LAK on r2SCAN geometries predicts that a Ga atom (bonded to 4 O and 1 H; to 5 O without the defect; 1.72 Å from the defect) at an O vacancy holding one H (charge -1; as H on metal; the missing O was bonded to 1 In, 1 Ga and 1 Zn; nearest metals Zn at 1.5 Å, Ga at 2.0 Å, In at 2.8 Å, In at 3.2 Å and Ga at 3.3 Å) in amorphous InGaZnO4 (cooled at 270 K/ps) (remark: such values missed their lab check; a learned potential made the glass; it may ionize in a larger cell; metals trap two of the electrons, and in HSE06 such forms are almost never as stable as charge +1) has a ⁷¹Ga quadrupole coupling C_Q (eQV_zz/h) of 9.8 MHz.